{"compound": "oxygen vacancy in amorphous In–Ga–Zn–O (In:Ga:Zn = 2:1:2)", "system": "Fermi level at the conduction band minimum, against ½O2", "method": "HISS", "remark": "a learned potential made the glass; not checked against measurements", "sample-to-sample standard deviation of the lowest-energy-site formation energy, charge state +2 [eV]": 0.19}
{"compound": "amorphous oxide with a metal composition of In:Ga:Zn = 2:3:1", "system": "metal atom (of those within 4 Å) whose 1s level changes most at an O vacancy (charge +2)", "method": "LAK on r2SCAN geometries", "remark": "such values missed their lab check; a learned potential made the glass; some sites include a lasting rearrangement of the glass", "upper end of the range of unsigned ⁷¹Ga quadrupole couplings C_Q at 18 such gallium sites [MHz]": 65.0, "site-to-site variation (1σ) in the magnitude of the ⁷¹Ga nuclear quadrupole coupling constant C_Q among 18 gallium sites [MHz]": 15.6}
{"compound": "a-HfO₂ with F coverage of 6.7 nm⁻²", "system": "C atom (bonded to 3 H and C; 0.6 Å above the adsorbate-free surface's top heavy atom; one of 2 alike) of intact adsorbed AlEt3, coverage 0.84 per nm²", "method": "r2SCAN ΔSCF on r2SCAN+rVV10 geometries", "remark": "its lab check passed, but had no case like this; one small patch, and a learned potential made the glass; the surface is metastable, as it has a lower form", "BE(C 1s) relative to E_vac of the surface prior to adsorption (single-line experimental calibration) [eV]": 289.86}
{"compound": "CHCHC adsorbed on Ir(211) precovered with 5.5 O per nm²", "system": "1.09 nm² cell", "method": "optB88-vdW//rev-vdW-DF2", "remark": "the same calculation in rev-vdW-DF2 missed its lab check on clean surfaces", "energy of formation from CH₄(g) and H₂(g) [eV]": 2.98, "adsorption energy relative to that on the clean surface (positive = destabilized) [eV]": 0.73}
{"compound": "bulk AlSb (F-43m) in which 1.56% of the antimony sites are occupied by oxygen (impurity density 2.7×10²⁰ cm⁻³)", "system": "periodic array of neutral dopants, at the undoped r2SCAN+rVV10 lattice, site symmetry 3m, no spin-orbit coupling", "method": "r²SCAN", "remark": "not checked against measurements", "calculated centroid of the lowest majority-spin in-gap impurity band above the VBM [eV]": 0.27, "calculated minimum energy of the lowest spin-majority impurity band in the band gap, measured from the valence band maximum [eV]": 0.06, "calculated E_top − E_VBM of the lowest majority-spin in-gap impurity band [eV]": 0.33, "lowest in-gap impurity-band filling (majority spin) [%]": 100, "O character of the lowest majority spin in-gap impurity band [%]": 6, "O-neighbor share of the lowest majority-spin in-gap impurity band [%]": 24}
{"compound": "V_Si near the Si₄O₅N₂/Si(001) interface", "system": "2.1 Å into the Si from interface 1, at a site bonded to 4 Si", "method": "HSE", "remark": "one site in one model; a nearby site is lower; a lower state of another sort isn't counted; a broken-symmetry spin state; this method missed its lab check", "effective electron correlation energy, U_eff, of the defect in charge state +1 [eV]": 0.55, "effective electron correlation energy, U_eff, of the defect in charge state 0 [eV]": 0.40, "effective electron correlation energy, U_eff, of the defect in charge state -1 [eV]": 0.65}
{"compound": "otherwise clean GaAs(001)-c(4×4)α", "system": "reaction H2(g) + CH3* → H* + CH4(g) (exchange with a surface group; the molecule's H atom bonds to the surface group's C atom, and the rest of the molecule stays on the surface) at a surface Ga atom, a neighbouring As bears H, the dimer is the middle one of its block, 1.28 nm² cell", "method": "r2SCAN+rVV10", "difference in zero-point energy between the transition state and the separated reactants [eV]": 0.05}
{"compound": "La₂O₃(0001) (hexagonal, hydroxylated, 10.0 OH/nm²)", "system": "band of the O-H stretch of OH bonded to three La (the lower in wavenumber of 2 such; one mode per cell) at the reacting site before the step O-H* + O-HfCl3* → (O)2HfCl2* + HCl (earlier: HfCl4 binds at O-H and loses Cl as HCl), 1.2 nm² cell", "method": "GGA-PBEsol", "remark": "not checked against measurements; one of several forms of this termination", "IR intensity per cell from the dynamic dipole normal to the surface [km/mol]": 17}